Task: estimate the MACE-MPA-0 (machine-learned potential) result for Hf1 Mg1 O7 Si2 (space group C2) (+3% uniaxial strain along [010]).
Answer: mean atomic volume 11.9 Å3/atom

Task: estimate the GGA-PBE result for O6 Pb2 Sn1 Ti1 (space group Pmm2).
Answer: computed band gap 1.92 eV

Task: estimate the r²SCAN result for a sheet of ScTeCl (+1.2% uniaxial strain in its plane, at right angles to a shortest lattice vector).
Answer: CBM depth below vacuum 4.89 eV

Task: estimate the GGA-PBEsol result for SnWO5 (space group Pm) (+4.5% shear strain between [001] and [010]) (remark: doubtful: the cells may differ in a second way, such as a distortion that only some of them made, so their differences needn't come from the stated change).
Answer: ΔE vs. the undeformed cell 2.620 meV per atom